We ran HSE06-D3(BJ)//r²SCAN+rVV10 on the reaction Al(OH)* + 2 F* → AlF2(OH)(g) at the added Al atom (originally bonded to 5 F) on α-AlF3(01-12) with one extra AlF3 formula unit (periodic surface cell, 1.92 nm² in area) (remark: not checked against measurements) and found that its desorption energy of the volatile etch product is 3.58 eV.

When the reaction ZrH* + 3 F* → Zr vacancy + ZrHF3(g) at a top Zr atom (originally bonded to 6 F) on ZrF4(-111) in the β phase (periodic surface cell, 1.80 nm² in area) is calculated with HSE06-D3(BJ)//r²SCAN+rVV10 (remark: not checked against measurements), the desorption energy of the volatile etch product is 2.36 eV.

When the reaction Cu(SMe2)* + Cl* → Cu vacancy + CuCl(SMe2)(g) at a top Cu atom (originally bonded to 3 Cl) on CuCl (110) surface (periodic surface cell, 1.60 nm² in area) is calculated with ωB97M-V//r²SCAN+rVV10 (remark: not checked against measurements; the whole slab distorted, so it may not be the real surface), the desorption energy of the volatile etch product is 1.96 eV.

When the reaction Ba(Me2amd)2* → Ba vacancy + Ba(Me2amd)2(g) (Me2amd = N,N'-dimethylacetamidinate) at a top Ba atom (originally bonded to 7 F) on BaF2 (111) surface (periodic surface cell, 1.48 nm² in area) is calculated with ωB97M-V//r²SCAN+rVV10 (remark: not checked against measurements), the desorption energy of the volatile etch product is 5.09 eV.

When the reaction Sc(HCOO)3* → Sc vacancy + Sc(HCOO)3(g) at a top Sc atom (originally bonded to 6 F) on ScF3(100) at its sixfold site (1.62 nm² cell) is calculated with RPBE//r²SCAN+rVV10 (remark: not checked against measurements; a state may be metastable; includes a rearrangement of the surface; the vacancy's form may be peculiar to r2SCAN+rVV10), the desorption energy of the volatile etch product is 3.36 eV.